crystal	space group	system	functional	remark	result
tetragonal Hf1 O8 Ta2 Ti1	No. 139	-	DFT-PBE	-	net magnetic moment 0.16 μB/atom
WReS4	Cm	sheet, 1 layer	PBE+D3(BJ)	-	density of states within about 0.2 eV of the Fermi level 0.488 states/eV per atom
MnP-type PdSi	No. 62	(001) surface, film thickness 15.4 Å	WC	-	surface energy 1.88 J/m2
O'3-NaNiO2	C2/m	(100) surface, 5.0 Å film	DFT-PBEsol	doubtful: the cells may differ in a second way, such as a distortion that only some of them made, so their differences needn't come from the stated change	electron affinity 6.23 eV